DFT results

- bare Mo(110) versus amorphous SiO2 with 4.1 OH per nm², initial uptake of tricarbonyl(trimethylenemethane)ruthenium after the inhibitor acetylacetone (enol) (100 Pa; a full layer wherever it stays), precursor at 10 Pa: transition-state theory on r²SCAN+rVV10 (no better than guessing on published processes) (remark: this method missed its lab check on sticking probabilities; first steps on ideal surfaces, not a film's selectivity; one patch of a glass that a learned potential made; the reference surface relaxed to a lower form; the slab has a lower form; this approach missed its lab check on selectivity; uptake on Mo(110) may be too high) log10 of the uptake rate on Mo(110) over that on SiO2 (150 °C) -25.6